DFT results

Compound & System & Method & Remark & Harmonic normal-mode frequency [cm^-1] \\
\hline
α-cristobalite SiO2(101) slab bearing 4.9 single silanols (≡Si-OH) per square nanometer of surface & band of the C-O stretch of CO bonded to Ru (the higher in wavenumber of 2 such; one mode per cell) at the reacting site after the step O-H* + RuCpEt(CO)2 → O-Ru(C5H5)(CO)2* + C2H6, supercell cross-section 1.6 nm² & DFT (PBEsol) & such values missed their lab check in r2SCAN+rVV10; the product may have lower forms & 2063 \\